Calculated properties

Crystal  Space group  Functional  Mean atomic volume [Å^3/atom]
AuY3N  Pm-3m, No. 221  r²SCAN  21.3
Pt2HfY  P2_1/m, No. 11  r²SCAN  20.4
Pd9CrSb2  P4/mmm, No. 123  r²SCAN  15.8
Al4AuCu3Ca2  P-4m2, No. 115  r²SCAN  18.3
Sc7PtCl12  R-3, No. 148  r²SCAN  23.9
CrV2O6  C2/m  r2SCAN+U  10.6
YbFr2F4  I4/mmm, No. 139  r²SCAN  23.2
Ir2CoSc4  R-3m, No. 166  r²SCAN  18.3